{"formula": "amorphous InGaZnO4 with a low mass density of 5.24 g cm⁻³", "case": "Zn atom (bonded to 4 O at 1.88 to 2.37 Å), quenched, defect-free, sample ID 7", "xc": "r²SCAN", "remark": "such values missed their lab check; a learned potential made the glass", "nuclear quadrupole coupling constant C_Q of ⁶⁷Zn [MHz]": 49.7, "electric field gradient asymmetry parameter": 0.12}